First-principles data

DFT (r2SCAN) run on low-density amorphous structure of InGaZnO4 at 4.75 grams per cubic centimetre, O atom (neighbours Zn at 1.86 Å (which has 4 O), In at 2.11 Å (5 O), In at 2.17 Å (3 O); 2.92 Å from the defect) at an O vacancy holding one H (charge -1; as H on metal; the missing O was bonded to 2 In, 1 Ga and 1 Zn; nearest metals Zn at 2.1 Å, Ga at 2.2 Å, In at 2.6 Å, Ga at 3.2 Å and In at 3.2 Å) (remark: not checked against measurements; a learned potential made the glass; it may ionize in a larger cell; metals trap two of the electrons, and in HSE06 such forms are almost never as stable as charge +1; includes a lasting rearrangement of the glass; without the cell's charged background, about 0.2 eV higher per unit of positive charge; with the core hole its sign may differ) finished: ΔEB(O 1s, initial state) with respect to the pristine-film O average = -1.06 eV, initial-state O 1s core-level binding energy shift relative to the same atom in the defect-free structure = -0.48 eV